Calculated properties

the Si etch reaction in which OH⁻(aq) accompanied by N(CH<sub>3</sub>)<sub>4</sub>⁺(aq) cleaves the Si-Si bond of the model cluster Si(SiH<sub>3</sub>)<sub>3</sub>-SiH<sub>3</sub> (associative reaction path, 1 M etchant as a preformed complex, 3 added explicit waters) was studied in B3LYP-D4/C-PCM (remark: this method missed its lab check), where its Gibbs energy change at 25 °C on going from the structure at the foot of the ωB97M-V barrier to the one at its top equals 86.3 kJ mol⁻¹.